Computed values

Formula & Symmetry & System & Functional & Ionization potential (IP) [eV] \\
\hline
CdZnO$_2$ & Pmc2$_1$, orthorhombic & (010) face, t$_{film}$ = 12.1 Å & HSE06@PBE & 6.89 \\
PbSn$_2$SSe$_2$ & P$\bar{3}$m1, trigonal & (10$\bar{1}$0) face, t$_{film}$ = 14.5 Å & HSE06 & 4.61 \\